- Sr2OIBr [Ima2], -1.5% biaxial strain in the (100) plane: DFT-PBEsol lowest zone-center optical phonon frequency (negative if imaginary) 46.79 1/cm, one-third of the trace of the high-frequency dielectric tensor 3.841, direction-averaged n(0) 1.960
- InGa3AlAs2Sb3 [Cm, no. 8], at 3 GPa: DFT (r2SCAN) lowest zone-center optical phonon frequency (negative if imaginary) 38.47 1/cm
- Fe2BiSbO8 [Immm, no. 71], +0.8% uniaxial strain along [100]: SevenNet-0 (machine-learned potential) lowest zone-center optical phonon frequency (negative if imaginary) 68.36 1/cm
- Zr3VCN [Imm2, no. 44]: DFT-PBEsol lowest zone-center optical phonon frequency (negative if imaginary) 159.6 1/cm
- In4P2AsSb [P3m1], -3% biaxial strain in the (0001) plane, other dimensions held: DFT (r2SCAN) lowest zone-center optical phonon frequency (negative if imaginary) 27.32 1/cm
- Cs3TaS4 [I-43m, no. 217]: DFT (r2SCAN) lowest zone-center optical phonon frequency (negative if imaginary) 27.06 1/cm, one-third of the trace of the high-frequency dielectric tensor 3.309, direction-averaged n(0) 1.819, signed birefringence (nε − nω) 0.000
- Ba3NiO4 [R-3c, no. 167], +2.4% uniaxial strain along [11-20]: hybrid DFT (HSE06) lowest zone-center optical phonon frequency (negative if imaginary) -1075 1/cm
- IrCuAl6 [P4/mmm, no. 123]: MACE-MPA-0 (machine-learned potential) lowest zone-center optical phonon frequency (negative if imaginary) 67.50 1/cm
- HfZrGe2O8 [Cm], on the lattice of HfTiGe2O8: hybrid DFT (HSE06) lowest zone-center optical phonon frequency (negative if imaginary) 87.72 1/cm
- ordered MgSe0.5Te0.5 [P3m1, no. 156], +2.25% shear strain between [0001] and [1-100]: DFT-PBEsol lowest zone-center optical phonon frequency (negative if imaginary) 45.10 1/cm, average lattice thermal conductivity at 300 K 7.823 W m⁻¹ K⁻¹, phonon thermal conductivity κph in the plane normal to c at 300 K 8.369 W m⁻¹ K⁻¹, c-axis component of the lattice thermal conductivity tensor at 300 K 6.730 W m⁻¹ K⁻¹, average κL at 300 K (isotopically pure) 8.143 W m⁻¹ K⁻¹
- CuPt-ordered GaAlAs2 [R3m], at 1.5 GPa: DFT (r2SCAN) lowest zone-center optical phonon frequency (negative if imaginary) 66.21 1/cm, average lattice thermal conductivity at 300 K 45.32 W m⁻¹ K⁻¹, phonon thermal conductivity κph in the plane normal to c at 300 K 47.46 W m⁻¹ K⁻¹, c-axis component of the lattice thermal conductivity tensor at 300 K 41.05 W m⁻¹ K⁻¹, average κL at 300 K (isotopically pure) 46.11 W m⁻¹ K⁻¹; vs experimental value: Al0.5Ga0.5As (alloy, F-43m) at ambient pressure: thermal conductivity = 11 W/(m K) (alloy)
- ZnCd2HgS4 [P-42m, no. 111]: PET-OMat-S (machine-learned potential) lowest zone-center optical phonon frequency (negative if imaginary) 40.65 1/cm
- Ba2Li [I4/mcm], on the lattice of Ba2Zn: PET-MAD-S 1.6 (machine-learned potential) lowest zone-center optical phonon frequency (negative if imaginary) 21.98 1/cm
- Sc4Se3STe2 [C2, no. 5], +1% biaxial strain in the (010) plane: DFT-PBEsol lowest zone-center optical phonon frequency (negative if imaginary) 28.22 1/cm
- La3In2Ga [P-3m1, no. 164], -0.75% uniaxial strain along [11-20]: DFT-PBEsol lowest zone-center optical phonon frequency (negative if imaginary) 59.25 1/cm
- WCu4Al3 [I4/mmm, no. 139]: DFT (LDA) lowest zone-center optical phonon frequency (negative if imaginary) 129.4 1/cm
- RbKNaP [P63mc, no. 186]: hybrid DFT (HSE06) lowest zone-center optical phonon frequency (negative if imaginary) 52.51 1/cm
- In2Al2PSb3 [R3m], -3% biaxial strain in the (0001) plane: PET-OMat-S (machine-learned potential) lowest zone-center optical phonon frequency (negative if imaginary) 25.56 1/cm
- FeCu2Ga4 [I4/mmm, no. 139], -3% biaxial strain in the (100) plane: hybrid DFT (HSE06) lowest zone-center optical phonon frequency (negative if imaginary) 68.89 1/cm
- Cd2Pb2SnS5 [R3m], on the lattice of Mg2Pb2SnS5: PET-OMat-S+D3(BJ) (machine-learned potential) lowest zone-center optical phonon frequency (negative if imaginary) 40.55 1/cm
- kesterite-type Cu2ZnGeS4: hybrid DFT (HSE06) lowest zone-center optical phonon frequency (negative if imaginary) 77.01 1/cm
- Ge3S4Se2 [C2/m, no. 12]: rVV10 lowest zone-center optical phonon frequency (negative if imaginary) 54.46 1/cm
- VPt [P4/mmm]: DFT-PBEsol lowest zone-center optical phonon frequency (negative if imaginary) 174.9 1/cm
- cubic CaGeO3 perovskite [Pm-3m]: rigid-ion Morse (force field) lowest zone-center optical phonon frequency (negative if imaginary) 179.5 1/cm
- ZrSi3CGe3 [Pmm2, no. 25]: MACE-MPA-0 (machine-learned potential) lowest zone-center optical phonon frequency (negative if imaginary) 60.67 1/cm
- Ni9InSb2 [P-3m1, no. 164]: DFT (r2SCAN) lowest zone-center optical phonon frequency (negative if imaginary) 97.39 1/cm
- Ru2Al3 [I4/mmm, no. 139], -4.5% biaxial strain in the (110) plane: hybrid DFT (HSE06) lowest zone-center optical phonon frequency (negative if imaginary) 139.9 1/cm
- BaCdB2O5 [C2]: r2SCAN+D3(BJ) lowest zone-center optical phonon frequency (negative if imaginary) 46.06 1/cm, one-third of the trace of the high-frequency dielectric tensor 3.037, direction-averaged n(0) 1.743
- Pb2TiSiO6 [P4/mmm, no. 123]: DFT-PBEsol lowest zone-center optical phonon frequency (negative if imaginary) -191.3 1/cm
- TiAlCu2 [P4/nmm, no. 129]: DFT-PBEsol lowest zone-center optical phonon frequency (negative if imaginary) 92.65 1/cm, phonon contribution to the basal-plane electrical resistivity at 300 K 17.51 uOhm cm, ρph(300 K) along c 23.05 uOhm cm, electron-phonon mass enhancement parameter λ 0.331, electron MFP at 300 K 6.513 nm
- Pb5SnS5Te [P3m1, no. 156]: rVV10 lowest zone-center optical phonon frequency (negative if imaginary) 20.61 1/cm
- LaAg5 [F-43m, no. 216]: DFT (r2SCAN) lowest zone-center optical phonon frequency (negative if imaginary) 55.59 1/cm